Within HSE06, CaPb31Se32 (Pm-3m) is found to have a calculated band gap Eg of 0.75 eV.
The point defect V_Y× in GaSY2 (I41/amd) (under yttrium-rich conditions) was studied in r2SCAN+rVV10, where its E_f equals 3.59 eV.
BiTe3Zr4 (Pmmn) was studied in r²SCAN, where its bulk modulus equals 39 GPa.
SiZr2 (I4/mcm) was studied in r2SCAN+rVV10, where its E_form equals -0.84 eV per atom. Experimentally, it has a formation enthalpy of -210 kJ/mol, or -0.724 eV/atom (298 K).
Within r²SCAN, the (101) face of CuNiSe2 (P-1) is found to have an E_surf of 0.41 J m-2.
Within r²SCAN, GeZr2 (I4/mcm) is found to have an E_form of -0.81 eV per atom.
Within r²SCAN, the point defect He_i in InN3Zr4 (P63/mmc) is found to have a change in total magnetic moment of the cell on adding one He atom of 0.00 Bohr magnetons.
Within DD-r2SCANH with spin-orbit coupling, Zn3Al2Te6 (C2) is found to have a calculated band gap Eg of 2.37 eV.
IPdTe (P42/mmc) was studied in r²SCAN, where its bulk modulus equals 30 GPa.
Within r²SCAN, the (100) surface of Ca3Al2As4 (C2/c) is found to have an E_surf of 0.69 J m-2.
Within DD-r2SCANH, CaAlO(BO3) (Ccc2) is found to have a calculated band gap Eg of 8.87 eV.
Within r²SCAN, KPtSn2 (Cmcm) is found to have a shear modulus of 19 GPa and an elastic modulus of 49 GPa.
Within r²SCAN, the (40-1) face of Ni8PSi2 (C2/m) (treated as non-magnetic) is found to have an E_surf of 1.93 J m-2.
Within RPBE, the (001) face of Mo6NiTe8 (P1) is found to have an Ead of H using RPBE of 0.30 eV.
Within DD-r2SCANH with spin-orbit coupling, cubic BaO3Sn (Pm-3m) is found to have a DD-r2SCANH minimum direct gap minus fundamental gap of 0.38 eV.
Cu48SbSn15 (Fmm2) was studied in r²SCAN, where its bulk modulus equals 123 GPa.
Within HSE06, Cu2ZnSnS4 (Pmn21) is found to have a calculated direct band gap of 1.34 eV, a calculated Eg^SOC of 1.34 eV, a D_calc of 4.51 g/cc and an energy relative to the most stable decomposition products of 7 meV per atom. In experiments on Cu2ZnSnS4 (tetragonal, I-4), the density is 4.6 g/cm³.
Within r2SCAN+rVV10, GeHg2Se4 (I-4) is found to have a D_calc of 7.10 g/cc, an energy relative to the most stable decomposition products of -13 meV per atom and a cohesive energy of the solid of 2.62 eV per atom. Experimentally, it has a density of 7.2 g/cm³ (tetragonal, low-temperature modification, calculated from X-ray cell).
Within HSE06, CrCs2H5 (P4/mmm) is found to have a calculated band gap Eg of 3.54 eV.
Within r2SCAN+rVV10, the point defect V_O× in orthorhombic AgAlO2 is found to have a ΔM_tot per vacancy of 0.00 Bohr magnetons.
GaI5La4 (C2/m) was studied in r2SCAN+rVV10, where its magnetic moment per atom equals 0.00 μB/atom.
The (116) face of Ca2P3Rh3 (Immm) was studied in r²SCAN, where its work function φ equals 3.97 eV.
Al2Mg3Se6 (R-3m) was studied in HSE06, where its calculated band gap Eg equals 2.18 eV.
Within r²SCAN, TlAg16B15Se32 (I-4) is found to have a magnetic moment per atom of 0.00 μB/atom.
Within derived from HSE06, and from the study of doping limits (r2SCAN+rVV10, against HSE06's band edges), Ag3PS4 (Pmn21) is found to have an energy difference between the n-type and p-type doping limits of 1.43 eV.
Within r2SCAN+rVV10, K3LaO8P2 (P21/m) is found to have an E_form of -2.88 eV per atom.
The (001) surface of CsHgTl3 (I4mm) was studied in r²SCAN (remark: on the second side of (001), next to Cs and Tl), where its dissociative adsorption barrier of gas-phase H2 (r2SCAN) equals 1.21 eV, its energy of dissociatively adsorbed H2 with adjacent fragments, using the r²SCAN functional equals 0.78 eV and its r2SCAN TS energy for H2 dissociation relative to the gas-phase molecule and clean surface equals 1.21 eV.
The (100) face of CoLaSb2 (P4/nmm) was studied in r2SCAN+rVV10, where its E_surf equals 1.12 J m-2.
Bi3LaS6 (P21/m) was studied in HSE06, where its calculated band gap Eg equals 1.92 eV.
Within r²SCAN, N6ThY5 (C2/m) is found to have a shear modulus of 116 GPa and an elastic modulus of 285 GPa.
GeHfNi (Pnma) (temperature: 300, doping: 20) was studied in r2SCAN with spin-orbit coupling, where its electron conductivity effective mass m*c (n = 10²⁰ cm⁻³, T = 300 K) equals 0.44 m₀ and its hole conductivity effective mass m*c (p = 10²⁰ cm⁻³, T = 300 K) equals 0.50 m₀.
Within r2SCAN+rVV10, BiSb2 (P-3m1) is found to have an E_form of 0.00 eV per atom.